Calculated properties

PET-OMat-S (machine-learned potential) gives Ru$_2$Ni intermetallic (space group P-62m) a formation enthalpy of 0.11 eV/atom.